compound, system, theory, remark, ⁶⁷Zn quadrupole coupling C_Q (eQV_zz/h) [MHz]
InGaZnO₄ (amorphous), "Zn atom (bonded to 4 O at 1.92 to 2.08 Å), defect-free, melt-quenched sample 7", LAK on r²SCAN geometries, such values missed their lab check; a learned potential made the glass, 18.0